Relaxed structures from a DFT study of the reaction Zn-O + HCl → Zn-Cl + H-O of one molecule with one Zn-O bond in amorphous InGaZnO4

They can include metastable forms, forms that only their symmetry keeps from distorting, and reference structures, such as a clean host or a free molecule. Many lattices were held, and may come from another functional. Learned potentials proposed many of the starting structures, and made any amorphous part.

A cell of the film after the reaction (1 Cl, 15 Ga, 1 H, 15 In, 60 O and 15 Zn atoms), relaxed in r2SCAN+rVV10:
107
Lattice="11.1948 -0.2622 -0.1347 -0.2633 10.8024 -0.077 -0.1299 -0.0784 10.6733" pbc="T T T"
O -0.06 9.963 0.004
O 7.983 10.389 0.01
O 5.13 0.552 0.091
O 10.277 1.874 0.125
O 3.919 3.029 0.239
O 3.75 6.292 0.24
O 7.183 2.808 0.293
O 9.434 7.687 0.319
Ga 0.076 7.518 0.596
Ga 3.152 8.022 0.56
Ga 9.46 9.496 0.636
Zn 8.485 1.388 0.711
Ga 5.497 5.967 0.7
Zn 6.15 9.832 0.664
Zn 2.715 4.707 0.805
Zn 0.49 0.991 0.882
Zn 8.202 6.396 0.904
In 10.526 3.961 0.996
In 3.446 1.155 1.334
O 1.625 8.051 1.529
H 5.399 8.01 1.702
O 4.542 8.636 1.657
O 5.56 4.545 1.78
O 6.496 7.221 1.781
O 8.57 4.809 1.906
O -0.153 6.18 1.913
Ga 7.208 3.533 2.076
O 9.7 10.035 2.399
O 8.563 2.067 2.531
O 0.994 1.229 2.733
O 2.527 4.808 2.752
Cl 6.523 10.418 2.824
O 3.105 10.525 2.782
O 11.013 3.326 2.908
O 3.365 2.382 3.149
Zn 10.288 1.323 3.16
In 1.518 6.713 3.239
O 6.153 2.731 3.424
Ga 1.582 3.153 3.379
Zn 1.179 10.25 3.44
Zn 9.806 5.402 3.532
Ga 4.253 9.121 3.526
In 4.608 4.17 3.62
Ga 6.879 7.076 3.599
O 8.718 7.224 3.692
Ga 9.702 8.799 3.774
O 0.323 8.617 4.029
O 3.101 7.787 4.207
Ga 3.737 1.037 4.438
O 6.241 5.556 4.387
O 5.716 8.179 4.549
In 7.787 2.165 4.558
O 8.868 4.212 4.837
O 0.418 5.921 4.851
O 4.37 10.343 5.007
O 9.867 1.531 5.105
O 1.262 3.104 5.247
O 2.135 0.197 5.264
Zn 10.491 3.358 5.45
O 3.671 4.865 5.361
O 9.311 9.574 5.393
In 4.241 6.891 5.843
O 7.545 0.56 5.937
O 4.032 2.109 5.904
Zn 0.533 7.706 5.857
In 7.408 5.114 6.057
In 6.061 9.68 6.086
O 6.657 3.134 6.216
In 1.686 4.862 6.351
Ga 2.757 9.814 6.394
Ga 9.501 0.448 6.61
In 2.067 1.792 6.734
O 10.097 7.019 6.724
O 2.3 6.712 6.894
Ga 9.056 8.463 6.853
In 4.686 3.783 7.006
O 4.214 8.757 7.027
O 5.464 5.805 7.212
O 7.235 8.263 7.194
O 1.159 9.086 7.197
O -0.153 4.293 7.431
Ga 6.972 1.74 7.456
O 8.794 1.844 7.842
O 0.312 1.301 7.853
O 2.712 3.546 7.877
O 8.057 5.503 7.939
O 3.06 0.246 7.955
O 9.275 9.933 7.985
O 6.279 0.113 8.111
In 10.117 5.668 8.304
Zn 6.437 6.941 8.527
Zn 1.841 7.587 8.477
O 5.897 2.918 8.64
In 10.488 2.574 8.835
Zn 7.454 9.756 8.823
In 4.333 9.95 8.911
In 0.819 10.395 8.876
Zn 7.513 4.16 9.382
Zn 2.286 2.797 9.591
O 0.39 6.917 9.566
O 5.855 8.638 9.689
O 2.671 8.881 9.711
O 9.473 4.26 9.794
O 6.694 5.794 10.143
Ga 5.394 2.274 10.297
O 1.939 1.02 10.405
O 1.021 3.899 10.606

A cell of the film with the gas or its products, at a minimum along the reaction's path (1 Cl, 15 Ga, 1 H, 15 In, 60 O and 15 Zn atoms), relaxed in r2SCAN+rVV10:
107
Lattice="11.1948 -0.2622 -0.1347 -0.2633 10.8024 -0.077 -0.1299 -0.0784 10.6733" pbc="T T T"
O 1.14 3.947 -0.004
O -0.061 9.984 0.043
O 7.986 10.343 -0.013
O 5.125 0.521 0.051
O 10.24 1.841 0.168
O 3.671 6.301 0.163
O 9.498 7.631 0.292
O 7.144 2.834 0.38
O 3.944 3 0.366
Ga 0.096 7.391 0.643
Ga 3.126 8.069 0.606
Ga 9.465 9.448 0.631
Zn 6.041 9.746 0.575
Zn 8.429 1.334 0.789
Zn 2.744 4.738 0.802
Zn 8.324 6.243 0.795
Zn 0.488 0.989 0.919
Ga 5.422 6.418 0.876
In 10.531 3.862 1.089
In 3.439 1.076 1.362
O 4.735 8.252 1.535
O 1.595 7.971 1.565
O 5.611 4.903 1.908
H 7.067 8.268 1.946
O 8.619 4.776 1.981
O -0.14 6.095 1.995
O 7.025 7.287 1.964
Ga 7.148 3.66 2.089
O 9.78 9.934 2.41
O 3.091 10.164 2.43
O 8.606 2.022 2.578
Cl 6.74 10.246 2.652
O 1.065 1.16 2.762
O 2.55 4.691 2.775
O 11.059 3.239 2.997
Zn 10.319 1.227 3.202
O 3.441 2.248 3.246
In 1.569 6.635 3.28
Ga 4.367 8.984 3.337
O 6.164 2.788 3.401
Ga 1.632 3.035 3.427
Zn 1.351 10.127 3.372
In 4.6 4.207 3.607
Zn 9.854 5.369 3.605
Ga 7.061 7.002 3.823
Ga 9.833 8.767 3.837
O 8.886 7.168 3.988
O 3.231 7.663 4.113
O 0.443 8.56 4.111
O 6.306 5.517 4.524
O 5.795 8.134 4.545
Ga 3.918 1.058 4.593
In 7.831 2.198 4.556
O 4.688 10.408 4.563
O 8.912 4.184 4.913
O 0.473 5.839 4.908
O 9.93 1.515 5.133
O 2.31 0.114 5.229
O 1.353 3.053 5.309
O 3.706 4.808 5.404
O 9.418 9.585 5.429
Zn 10.568 3.326 5.456
In 4.302 6.873 5.82
O 7.596 0.577 5.922
Zn 0.476 7.587 5.919
In 6.062 9.722 6
O 4.135 1.986 6.134
O 6.672 3.128 6.241
In 7.484 5.078 6.174
In 1.732 4.832 6.433
Ga 2.552 9.698 6.462
Ga 9.562 0.449 6.643
In 2.092 1.75 6.795
O 10.025 6.944 6.769
Ga 9.047 8.448 6.847
O 2.345 6.721 6.908
O 4.168 8.863 6.855
In 4.717 3.792 7.07
O 7.215 8.278 7.141
O 5.45 5.818 7.266
O 1.021 8.997 7.268
Ga 6.991 1.733 7.461
O -0.144 4.278 7.487
O 0.282 1.283 7.851
O 8.802 1.819 7.882
O 2.733 3.52 7.942
O 2.934 0.166 7.984
O 9.286 9.899 8.006
O 6.253 0.112 8.059
O 8.017 5.516 8.077
In 10.103 5.64 8.382
Zn 6.418 6.953 8.562
Zn 1.879 7.504 8.55
O 5.926 2.919 8.693
Zn 7.446 9.772 8.786
In 4.298 9.959 8.844
In 10.473 2.568 8.891
In 0.738 10.372 8.918
Zn 7.423 4.219 9.512
O 0.423 6.83 9.607
O 5.827 8.64 9.582
Zn 2.299 2.796 9.668
O 2.665 8.879 9.712
O 9.434 4.265 9.898
Ga 5.383 2.259 10.333
O 6.602 5.917 10.283
O 1.929 1.024 10.421

A cell of the film after the reaction (1 Cl, 15 Ga, 1 H, 15 In, 60 O and 15 Zn atoms), relaxed in r2SCAN+rVV10:
107
Lattice="11.1948 -0.2622 -0.1347 -0.2633 10.8024 -0.077 -0.1299 -0.0784 10.6733" pbc="T T T"
O 5.076 0.648 0.039
O -0.115 10.036 0.089
O 10.262 1.891 0.152
O 9.517 7.609 0.22
O 7.876 10.234 0.158
O 7.193 2.792 0.284
O 3.883 3.059 0.328
Ga 0.133 7.429 0.613
Zn 8.425 1.295 0.702
Zn 6.36 9.106 0.732
Ga 9.442 9.394 0.692
Ga 5.56 6.177 0.835
Zn 8.299 6.294 0.838
Ga 3.203 8.267 0.8
Zn 3.035 4.775 0.93
Zn 0.442 0.995 1.027
In 10.45 3.918 1.071
O 3.812 6.57 1.236
In 3.477 1.082 1.362
O 1.544 8.14 1.587
O 4.67 9.099 1.579
O 6.801 7.372 1.73
O 5.603 4.603 1.75
O 8.585 4.751 1.946
O -0.129 6.127 1.942
Ga 7.18 3.515 2.064
O 9.552 9.908 2.466
O 8.472 1.903 2.553
O 2.48 4.703 2.822
O 2.95 10.475 2.786
O 0.888 1.152 2.887
O 10.987 3.25 2.931
Zn 10.207 1.26 3.238
O 3.357 2.314 3.204
In 1.572 6.681 3.245
O 6.129 2.723 3.4
Ga 1.561 3.064 3.434
Ga 4.323 9.156 3.409
Zn 1.186 10.172 3.519
In 4.59 4.173 3.589
Zn 9.832 5.393 3.593
Ga 6.931 7.088 3.565
O 8.76 7.158 3.847
Ga 9.733 8.735 3.87
O 3.183 7.803 4.108
O 0.345 8.558 4.142
O 6.214 5.575 4.3
O 5.79 8.242 4.436
O 4.977 10.627 4.392
Ga 3.855 1.001 4.484
In 7.741 2.165 4.587
O 8.843 4.188 4.849
O 0.411 5.849 4.839
O 9.836 1.548 5.163
O 2.321 0.036 5.34
O 1.248 3.049 5.294
O 3.655 4.832 5.374
Zn 10.484 3.357 5.47
O 9.392 9.595 5.458
In 4.256 6.91 5.731
Zn 0.495 7.62 5.929
O 7.573 0.567 5.971
O 4.062 2.001 6.019
In 7.38 5.135 6.016
In 6.028 9.729 6.011
O 6.617 3.142 6.216
In 1.689 4.846 6.365
Ga 2.53 9.675 6.626
Ga 9.487 0.445 6.666
In 2.047 1.706 6.74
O 10.025 6.999 6.743
O 2.229 6.8 6.758
O 4.178 8.875 6.838
Ga 8.998 8.466 6.874
In 4.644 3.799 7.028
O 5.537 5.838 7.027
O 7.177 8.248 7.076
O 1.005 8.986 7.437
Ga 6.907 1.749 7.461
O -0.171 4.291 7.472
O 0.223 1.247 7.842
O 2.617 3.432 7.847
O 8.71 1.819 7.919
O 8.017 5.449 7.948
O 6.22 0.115 8.09
O 2.947 0.197 8.087
O 9.175 9.91 8.054
In 10.06 5.672 8.314
Zn 6.391 6.896 8.467
O 5.853 2.96 8.65
Zn 2.005 7.403 8.595
In 10.404 2.539 8.818
Zn 7.38 9.76 8.833
In 4.335 9.988 9.002
In 0.767 10.416 9
Cl 3.668 5.701 9.242
Zn 7.467 4.175 9.408
O 5.863 8.558 9.531
Zn 2.332 2.831 9.626
O 0.482 6.66 9.63
O 9.485 4.261 9.833
O 2.702 8.85 9.795
H 0.979 5.01 10.122
O 6.685 5.834 10.184
Ga 5.358 2.334 10.317
O 1.842 1.14 10.503
O 1.117 4.157 10.617

A cell of the film with the gas or its products, at a minimum along the reaction's path (1 Cl, 15 Ga, 1 H, 15 In, 60 O and 15 Zn atoms), relaxed in r2SCAN+rVV10:
107
Lattice="10.9419 -0.1545 -0.3054 -0.1543 10.8275 0.1585 -0.3011 0.157 10.7519" pbc="T T T"
Zn 7.227 0.79 0.094
In 5.348 5.389 0.112
O 7.519 9.716 0.078
O 1.793 9.267 0.33
O 0.336 3.459 0.699
Zn 5.639 8.571 0.662
O 1.759 6.021 0.884
O 8.801 7.143 0.948
Ga 2.849 10.774 0.889
In 10.369 1.143 1.05
O 4.374 7.001 1.173
O 2.949 1.871 1.259
O 6.334 1.753 1.48
Ga 4.7 2.673 1.499
O 10.063 9.937 1.517
Ga 8.499 8.957 1.553
O 4.43 10.018 1.572
O 9.11 3.124 1.727
O 4.855 4.441 2.185
O 6.81 8.808 2.359
In 3.129 5.901 2.545
O 1.949 10.504 2.639
In 0.092 4.015 2.745
Ga 8.858 6.424 2.684
In 5.98 0.008 2.8
In 0.533 8.874 2.798
Zn 7.753 2.49 2.88
O 2.199 7.688 3.075
Zn 3.427 9.12 3.226
O 0.27 1.918 3.253
O 7.168 6.107 3.305
O 9.431 8.12 3.271
O 7.875 0.557 3.393
In 2.404 1.578 3.356
O 4.523 1.649 3.393
O 2.1 4.241 3.412
O 10.218 5.467 3.388
Ga 5.763 4.825 3.798
Ga 6.3 7.734 3.806
O 4.799 6.511 4.057
O 6.745 3.346 4.246
O 5.116 9.209 4.242
O 0.807 8.939 5.039
Zn 9.762 8.705 5.147
H 1.133 9.848 5.139
O 4.478 4.185 5.239
Ga 8.205 0.472 5.263
In 5.237 2.169 5.317
In -0.14 1.875 5.433
O 2.009 2.095 5.394
O 8.817 2.265 5.415
Zn 10.202 5.641 5.352
Cl 3.05 10.473 5.38
O 9.738 10.591 5.358
In 2.339 4.185 5.556
O 7.03 8.159 5.577
O 6.366 0.354 5.718
Zn 4.146 6.706 5.823
O 0.215 4.133 5.962
O 8.316 5.305 6.032
Ga 5.457 9.405 6.131
O 2.363 6.144 6.375
O 10.349 7.28 6.372
Ga 8.114 3.552 6.518
Ga 7.413 6.731 6.721
In 1.578 8.085 6.94
O 3.969 8.314 6.895
O 6.41 3.021 7.055
Zn 5.072 4.452 7.221
O 5.682 6.267 7.246
In 2.227 0.995 7.312
O 4.293 1.073 7.331
O 8.386 0.314 7.521
O 0.329 1.77 7.557
O 3.342 3.68 7.625
Zn 6.698 1.191 7.716
Zn 0.017 3.732 7.839
O 5.935 9.417 7.999
O 1.378 9.907 8.045
O 9.11 3.312 8.13
Zn 2.484 5.379 8.301
O 8.128 7.328 8.328
Zn 10.173 7.235 8.379
Zn 9.726 1.321 8.512
Ga 4.958 7.717 8.546
O 1.178 7.041 8.876
In 7.898 9.45 8.877
Zn 4.23 2.512 9.024
Ga 4.359 10.656 8.982
O 1.235 4.174 9.244
O 9.9 9.01 9.231
O 3.817 6.348 9.262
O 5.743 1.125 9.374
O 2.998 0.839 9.643
O 4.035 9.022 9.714
Ga 0.481 10.134 9.691
O 9.637 5.628 9.781
Ga 7.861 6.556 10.093
O 6.142 7.39 10.08
O 0.299 1.037 10.249
O 8.651 1.609 10.262
In 8.676 3.693 10.307
Zn 1.597 2.594 10.411
O 7.02 4.911 10.356
O 4.239 3.637 10.538
Ga 0.415 5.267 10.509
In 2.496 7.672 10.493

A cell of the film after the reaction (1 Cl, 15 Ga, 1 H, 15 In, 60 O and 15 Zn atoms), relaxed in r2SCAN+rVV10:
107
Lattice="10.9419 -0.1545 -0.3054 -0.1543 10.8275 0.1585 -0.3011 0.157 10.7519" pbc="T T T"
Zn 7.084 0.893 0.037
In 5.47 5.472 0.194
O 7.541 9.848 0.229
O 1.845 9.327 0.361
Ga 3.144 0.062 0.642
Zn 5.588 8.645 0.645
O 0.32 3.701 0.67
O 1.681 6.202 1.002
O 8.85 7.299 1.127
O 4.714 10.421 1.11
In 10.119 1.104 1.175
O 2.967 1.959 1.207
O 4.393 7.036 1.174
O 6.34 1.935 1.468
Ga 4.697 2.786 1.504
O 9.179 3.005 1.709
Ga 8.323 9.051 1.812
O 9.986 9.937 1.793
In 0.803 8.957 2.197
O 4.844 4.505 2.25
O 6.482 8.888 2.385
In 3.199 5.959 2.586
O 2.255 10.511 2.604
In 5.88 0.072 2.727
In 0.1 4.048 2.747
Zn 7.733 2.59 2.825
Ga 8.948 6.561 2.874
O 7.865 0.574 3.217
O 7.15 6.093 3.195
O 2.304 7.72 3.166
In 2.417 1.607 3.307
O 0.332 1.938 3.255
O 4.517 1.694 3.423
O 2.112 4.288 3.437
O 9.926 5.182 3.554
O -0.136 7.772 3.655
O 8.487 8.245 3.685
Ga 5.826 4.918 3.817
H 0.714 7.308 3.831
Zn 3.311 9.139 3.758
Ga 6.514 7.783 3.89
O 4.866 6.623 4.11
O 6.837 3.426 4.256
O 4.923 9.661 4.445
Zn 9.981 8.712 4.908
Ga 8.281 0.474 5.038
In 5.396 2.21 5.266
O 4.566 4.208 5.266
O 9.79 10.573 5.267
O 2.17 1.954 5.399
O 8.919 2.249 5.383
Zn 10.292 5.628 5.432
Cl 1.619 9.793 5.35
In -0.029 1.822 5.459
In 2.445 4.105 5.562
O 6.706 8.178 5.739
O 6.57 0.472 5.777
Zn 4.263 6.715 5.888
O 0.344 4.093 5.989
O 8.386 5.406 6.124
O 10.623 7.368 6.29
Ga 5.304 9.662 6.288
Ga 8.223 3.592 6.444
O 2.509 6.022 6.515
Ga 7.378 6.801 6.79
O 4.268 0.314 6.955
O 6.534 3.026 7.028
O 3.938 8.309 6.955
In 1.751 7.972 7.181
In 2.278 0.803 7.298
Zn 5.178 4.391 7.256
O 5.702 6.217 7.375
O 0.432 1.718 7.595
O 3.504 3.445 7.621
O 8.549 0.229 7.665
Zn 6.95 1.227 7.698
Zn 0.146 3.694 7.86
O 9.213 3.345 8.089
O 5.963 9.426 8.113
O 1.353 9.809 8.228
Zn 10.162 7.351 8.317
Zn 2.729 5.165 8.362
O 8.168 7.408 8.35
Zn 9.782 1.37 8.563
Ga 5.012 7.708 8.582
Ga 4.438 10.591 8.932
O 1.113 6.967 9.039
In 7.909 9.47 9.054
O 5.717 1.209 9.172
Zn 4.207 2.511 9.191
O 1.317 4.214 9.278
O 3.856 6.344 9.314
O 3.045 0.863 9.49
O 9.911 8.958 9.486
O 3.995 8.984 9.69
O 9.641 5.738 9.788
Ga 0.418 10.189 9.759
O 6.225 7.47 10.133
O 8.582 1.684 10.227
Ga 7.978 6.663 10.242
In 8.774 3.765 10.29
O 0.266 1.055 10.412
Ga 0.479 5.492 10.428
Zn 1.425 2.7 10.544
O 7.138 5.008 10.523
In 2.546 7.665 10.511
O 4.285 3.772 10.565

A cell of the film after the gas was taken out (15 Ga, 15 In, 60 O and 15 Zn atoms), relaxed in r2SCAN+rVV10:
105
Lattice="10.9419 -0.1545 -0.3054 -0.1543 10.8275 0.1585 -0.3011 0.157 10.7519" pbc="T T T"
Zn 6.979 0.813 -0.141
O 7.479 9.754 0.048
In 5.367 5.44 0.126
O 1.802 9.295 0.441
O 0.337 3.509 0.591
Zn 5.654 8.599 0.661
O 1.772 5.979 0.915
In 10.181 1.179 1.01
O 8.831 7.251 0.981
Ga 2.862 10.763 1.026
O 4.348 7.052 1.195
O 2.954 1.904 1.28
O 6.28 1.723 1.401
Ga 4.7 2.735 1.494
Ga 8.512 9.05 1.519
O 9.142 3.067 1.627
O 4.44 9.965 1.637
O 10.05 10.032 1.715
O 4.84 4.517 2.176
O 6.856 8.949 2.447
In 0.152 4.063 2.609
In 3.088 5.956 2.581
Zn 7.751 2.506 2.749
Ga 8.965 6.506 2.709
In 5.95 0.047 2.819
O 2.105 10.525 2.845
O 0.25 1.969 3.186
O 7.222 6.272 3.216
In 2.396 1.719 3.298
O 2.156 7.681 3.344
Zn 3.482 9.029 3.303
O 4.536 1.679 3.414
O 2.143 4.186 3.426
O 10.172 5.348 3.397
O 9.635 8.096 3.413
In 0.574 9.139 3.35
O 7.761 0.688 3.512
Ga 5.847 5.029 3.692
Ga 6.416 7.891 3.93
O 6.872 3.561 4.05
O 4.894 6.678 4.06
O 5.044 9.364 4.457
In 10.714 1.76 4.987
In 5.52 2.398 5.116
O 4.568 4.293 5.187
O 2.043 1.903 5.321
Zn 9.521 8.662 5.305
O 9.677 10.565 5.3
Ga 8.15 0.476 5.373
Zn 10.272 5.563 5.359
O 1.281 9.461 5.421
O 8.769 2.28 5.462
O 7.514 8.119 5.454
In 2.441 4.024 5.582
O 6.26 0.537 5.801
Zn 4.139 6.711 5.797
O 0.3 4.027 5.948
O 8.409 5.309 6.112
O 10.479 7.263 6.334
Ga 4.942 9.782 6.318
O 2.412 5.991 6.407
In 1.793 0.215 6.6
Ga 8.246 3.575 6.638
Ga 7.46 6.767 6.712
In 1.608 7.953 6.919
O 3.784 8.28 6.892
O 3.89 0.208 6.956
O 6.495 3.072 7.061
Zn 5.169 4.492 7.205
O 5.709 6.324 7.175
O 0.307 1.509 7.409
O 8.285 0.311 7.482
O 3.512 3.57 7.565
Zn 6.582 1.191 7.706
Zn 0.248 3.453 7.805
O 6.014 9.166 7.763
O 9.308 3.281 8.148
Zn 2.61 5.275 8.298
O 8.171 7.307 8.342
Zn 10.181 7.281 8.373
O 1.58 9.677 8.358
Zn 9.687 1.25 8.456
Ga 4.981 7.726 8.511
In 7.821 9.418 8.829
Ga 3.748 10.594 8.933
O 1.109 6.859 9.01
O 5.38 1.007 9.137
Zn 4.027 2.502 9.091
O 1.355 4.09 9.21
O 3.845 6.358 9.248
O 9.874 9.094 9.151
O 4.063 9 9.726
O 2.831 0.9 9.799
O 9.641 5.655 9.829
Ga 0.468 10.154 9.814
Ga 7.903 6.582 10.143
O 6.168 7.413 10.094
O 8.454 1.629 10.156
In 8.715 3.716 10.236
O 0.133 1.047 10.257
Zn 1.511 2.52 10.428
O 7.049 4.942 10.402
Ga 0.493 5.345 10.351
O 4.29 3.674 10.539
In 2.48 7.691 10.508

A cell of the film after the reaction (1 Cl, 15 Ga, 1 H, 15 In, 60 O and 15 Zn atoms), relaxed in r2SCAN+rVV10:
107
Lattice="10.7623 0.0658 0.0979 0.0632 10.8061 0.1781 0.0955 0.1814 10.9394" pbc="T T T"
In 1.66 4.895 0.099
In 6.338 4.448 0.196
O 2.836 10.645 0.236
In 9.96 2.046 0.287
O 3.796 2.281 0.347
O 7.7 8.43 0.306
O 8.529 0.428 0.678
O 0.081 9.005 0.949
Ga 4.144 0.623 1.042
O 6.548 2.613 1.034
O 0.225 6.368 1.006
Ga 9.546 5.267 1.135
O 10.569 3.728 1.398
In 3.874 6.986 1.351
O 5.741 10.574 1.545
O 2.968 4.898 1.704
O 5.891 6.053 1.665
Zn 7.351 7.368 1.885
In 1.542 10.248 1.933
O 10.779 1.03 2.026
Zn 3.421 3.006 2.204
O 2.737 8.535 2.247
O 3.113 0.891 2.534
O 8.848 6.279 2.592
Zn 10.551 7.645 2.691
Ga 6.779 2.528 2.852
In 8.99 10.755 2.863
O 8.349 3.47 3.033
O 7.462 8.932 3.161
In 10.488 2.756 3.374
O 1.782 3.182 3.421
Zn 5.449 5.234 3.39
Zn 2.115 5.309 3.443
Zn 5.991 10.142 3.439
O 5.119 3.225 3.46
O 7.162 0.894 3.63
O 3.964 6.44 3.651
O 9.92 9.151 3.948
Ga 8.506 5.112 4.021
O 0.95 6.808 4.04
Zn 2.515 8.158 4.104
H 2.18 2.754 4.235
Ga 3.039 0.271 4.261
O 1.565 10.074 4.286
O 9.778 1.08 4.487
O 10.167 4.525 4.627
O 4.596 10.071 4.662
O 6.821 5.164 4.761
Ga 8.185 8.596 4.872
O 3.102 1.759 5.235
Zn 4.887 2.811 5.399
O 8.888 6.895 5.352
Ga 10.698 10.316 5.397
Zn 7.971 1.207 5.516
Cl 2.589 4.765 5.648
Zn 4.272 6.344 5.58
Ga 10.726 6.696 5.723
O 6.456 8.125 5.684
O 3.385 8.082 5.827
O 8.71 9.942 6.131
Ga 4.976 9.151 6.258
O 6.563 2.335 6.422
Zn 10.107 3.827 6.385
In 7.123 6.292 6.534
O 0.511 8.178 6.581
O 9.007 2.329 6.872
Zn 2.443 1.872 7.014
O 6.016 10.53 7.007
O 0.569 10.775 7.012
O 4.132 2.98 7.21
O 10.637 5.584 7.215
O 0.863 2.933 7.332
O 5.169 6.026 7.281
In 2.422 7.714 7.633
O 8.058 4.915 7.773
Ga 7.641 3.134 7.939
In 5.306 1.348 7.991
In 7.645 9.704 7.993
O 4.305 8.739 8.105
In 10.321 1.442 8.241
Ga 1.17 4.546 8.247
O 2.533 5.804 8.248
Ga 10.821 9.291 8.207
O 7.478 7.621 8.37
In 4.253 4.484 8.541
O 3.316 0.852 8.551
In 9.252 6.123 9.018
O 9.413 10.331 8.974
In 5.505 7.347 9.108
O 1.654 9.054 9.125
O 6.172 3.036 9.167
O 8.798 2.461 9.505
O 2.461 3.654 9.545
O 10.261 7.874 9.489
Zn 3.442 9.778 9.6
O 6.548 10.881 9.658
O 10.836 4.916 9.821
O 0.744 1.39 9.893
Ga 2.558 1.806 10.023
O 5.003 5.616 10.1
Zn 7.239 1.64 10.505
O 2.567 7.046 10.683
Ga 0.936 7.929 10.661
O 8.297 5.491 10.835
O 4.916 8.557 10.774
Zn 9.348 9.714 10.884
Ga 6.349 9.68 11.087

A cell of the film after the reaction (1 Cl, 15 Ga, 1 H, 15 In, 60 O and 15 Zn atoms), relaxed in r2SCAN+rVV10:
107
Lattice="11.1948 -0.2622 -0.1347 -0.2633 10.8024 -0.077 -0.1299 -0.0784 10.6733" pbc="T T T"
O 2.072 1.064 -0.027
O 1.095 3.865 -0.042
O 5.154 0.722 0.099
O -0.064 9.886 0.131
O 10.18 1.778 0.244
O 7.848 10.197 0.181
O 7.205 2.817 0.302
O 3.898 3.155 0.279
O 9.501 7.584 0.312
O 3.684 6.452 0.36
Ga 5.461 6.105 0.579
Zn 8.205 6.227 0.604
Zn 2.611 4.824 0.738
Ga 0.181 7.567 0.658
Ga 3.226 8.231 0.733
Zn 6.362 9.025 0.679
Ga 9.435 9.393 0.71
Zn 8.356 1.265 0.8
Zn 0.447 0.949 1.068
In 10.563 3.89 1.064
In 3.564 1.228 1.438
O 6.66 7.254 1.51
O 4.655 9.065 1.506
O 5.568 4.709 1.701
O 1.662 8.177 1.662
O 8.566 4.751 1.885
Ga 7.105 3.588 2.029
O 0.005 6.174 1.966
O 9.622 10.098 2.424
O 8.364 1.785 2.662
O 2.429 4.847 2.732
O 0.906 1.233 2.916
O 3.092 10.576 2.887
O 10.896 3.294 2.999
Zn 9.699 5.872 3.026
O 3.266 2.432 3.229
O 5.9 2.729 3.155
O 8.696 7.492 3.275
Zn 10.176 1.306 3.376
In 1.696 6.832 3.357
Ga 6.891 7.145 3.376
Ga 4.512 9.28 3.361
Ga 1.498 3.172 3.486
In 4.493 4.306 3.476
Zn 1.211 10.263 3.495
Ga 9.715 8.903 3.813
H 8.994 3.557 3.958
O 3.589 7.748 3.959
O 0.324 8.63 4.068
O 6.176 8.648 4.09
O 6.438 5.561 4.151
In 7.119 1.66 4.383
O 5.405 0.097 4.481
Ga 3.791 1.055 4.467
O 8.615 3.34 4.832
Cl 9.961 5.694 5.204
O 2.292 0.043 5.347
O 10.5 1.225 5.344
O 3.709 4.775 5.329
O 1.244 3.322 5.351
O 1.601 6.598 5.428
O 9.491 9.402 5.545
Zn 10.415 3.136 5.721
O 7.765 0.473 5.945
In 7.364 4.914 5.901
In 3.987 6.824 5.895
O 3.896 1.988 6.018
Zn 0.367 7.999 6.009
In 6.144 9.656 5.972
O 6.461 2.945 6.107
Ga 2.725 9.828 6.63
Ga 9.585 0.395 6.696
In 1.884 1.756 6.697
In 1.753 4.904 6.683
O 4.275 8.862 6.655
O 5.587 5.716 6.949
In 4.616 3.72 6.996
O 7.193 8.125 7.015
Ga 8.985 8.424 7.031
Ga 7.021 1.741 7.435
O 10.34 7.341 7.399
O 1.325 8.95 7.439
O -0.125 4.231 7.588
O 3.005 6.224 7.714
O 8.834 1.927 7.827
O 8.186 5.25 7.756
O 2.687 3.366 7.948
O 6.265 0.118 8.014
O 3.081 0.278 8.107
O 0.367 1.2 8.102
O 9.095 9.973 8.082
Zn 6.345 6.866 8.317
In 10.162 5.624 8.466
O 5.927 2.935 8.616
Zn 2.001 7.431 8.694
Zn 7.357 9.802 8.877
In 10.496 2.511 8.989
In 4.391 10.103 9.078
In 0.979 10.332 9.109
Zn 7.525 4.102 9.238
O 5.839 8.559 9.447
Zn 2.293 2.669 9.666
O 0.575 6.703 9.776
O 2.718 8.959 9.798
O 9.428 4.281 9.928
O 6.611 5.746 9.95
Ga 5.373 2.413 10.303
